| Formula | Space group | System | Method | Density of states within about 0.2 eV of the Fermi level [states/eV per atom] | Spin polarisation near the Fermi level [%] | Largest spin moment on one atom [μB] |
|---|---|---|---|---|---|---|
| Ru-Co-Ni compound RuCoNi | P2$_{1}$/m, no. 11 | (001)-oriented surface, film thickness 12.3 Å | RPBE | 1.615 | -22.75 | 1.636 |
| manganese phosphide MnP | Pnma, no. 62 | (100)-oriented surface, film thickness 7.7 Å | WC | 0.837 | -8.91 | 2.100 |